Computed values

Crystal  Symmetry  Case  Functional  Remark  Result
hexagonal TiTa8AlC6  P-6m2  +1.2% biaxial strain in the (0001) plane  MACE-MPA-0 (machine-learned potential)  -  V/N 13.0 Å3/atom
In6TeSSe4  -  two-dimensional crystal, +1.6% uniaxial strain in its plane, at right angles to a shortest lattice vector  DFT (r2SCAN)  -  theoretical E_gap 1.80 eV
LaScAl2O6  R32  -  DFT (r2SCAN)  -  V/N 10.3 Å3/atom
InSn  Pm-3m  -  DFT-PBEsol  -  formation energy 0.02 eV atom⁻¹
trigonal B2NP  P3m1  -  hybrid DFT (HSE06)  -  theoretical E_gap 1.20 eV
Li2TiMoO6  R3  -  PET-OMAD-S+D3(BJ) (machine-learned potential)  -  elastic stiffness constant C44 50.49 GPa; ν_VRH 0.275; speed of sound (longitudinal, polycrystalline) 6.931 km s⁻¹; polycrystalline transverse sound velocity 3.859 km s⁻¹; θD^el 600.4 K
monoclinic HfZr2TiO8  Pm  +1% uniaxial strain along [001]  DFT-PBEsol  -  V/N 19.8 Å3/atom
tetragonal SnMgO2  P4mm  -  DFT (LDA)  -  formation energy -2.00 eV atom⁻¹
germanium(II) selenide  -  two-dimensional crystal, +0.8% uniaxial strain in its plane, at right angles to a shortest lattice vector  DFT-PBE  doubtful  electron affinity (EA) 3.80 eV
monoclinic Ni3Cu4  C2/m  -  DFT (LDA)  -  maximum local spin moment 0.000 μ_B
monoclinic Pt3NiGe2Si2  Pm  +2% biaxial strain in the (100) plane  DFT-PBEsol  -  longest Si–neighbour distance in the first coordination sphere 2.836 Å; strain perpendicular to the (100) plane -1.934 %
half-Heusler ZrCoBi  -  -1.5% uniaxial strain along [001], other dimensions held  GW (G0W0 from PBEsol)  -  theoretical E_gap 1.18 eV
monoclinic CdHgCu4Si2Se8  Pm  -  PET-OMat-S+D3(BJ) (machine-learned potential)  -  formation energy -0.29 eV atom⁻¹
hexagonal trisodium bismuthide  P63/mmc  -  SevenNet-l3i5 (machine-learned potential)  without LO-TO splitting  highest phonon wavenumber at q = 0 (without LO–TO splitting) 170 cm^-1
orthorhombic CSi2  Imm2  -  DFT-PBEsol  doubtful: it includes the strain energy of another functional's geometry  formation energy 0.07 eV atom⁻¹
Ge3Si2  R-3m  -2.4% biaxial strain in the (0001) plane  GFN1-xTB (tight binding)  -  V/N 22.6 Å3/atom
SnGeSi5C5  Cm  -1% biaxial strain in the (001) plane  DFT (r2SCAN)  -  longest Si–neighbour distance in the first coordination sphere 1.944 Å; strain perpendicular to the (001) plane 0.464 %
rhombohedral MnZnTe2  R3m  on the lattice of CoZnTe2  DFT-PBEsol  -  total magnetic moment per atom 1.13 μB/atom
orthorhombic lead zirconate titanate 50/50  Pmm2  +1% biaxial strain in the (010) plane  DFT-PBE  -  longest Pb–neighbour distance in the first coordination sphere 2.942 Å; strain perpendicular to the (010) plane -0.680 %
cubic trizirconium tetranitride  I-43d  -  DFT-PBEsol  -  ν_VRH 0.431
Ge2Fe2O5  P-3m1  -  rev-vdW-DF2  -  crystal density 5.140 g/cm3; average nearest-neighbor distance ⟨dNN⟩ 1.992 Å; lattice parameter a 3.225 Å; c-axis length 12.09 Å; Fe-site bond length averaged over the 6 nearest neighbours 2.384 Å
rhombohedral Cs2TeCl3I3  R3m  -  PBE0@PBE  -  theoretical minimum direct band gap 3.500 eV
cubic NiInSn  F-43m  -  DFT-PBEsol  -  softest optical mode frequency at q = 0 (negative if unstable) 141.4 cm^-1
rhombohedral Fe2Co4InAl  R-3m  +1.2% biaxial strain in the (0001) plane  r²SCAN+rVV10  -  total magnetic moment per atom 1.31 μB/atom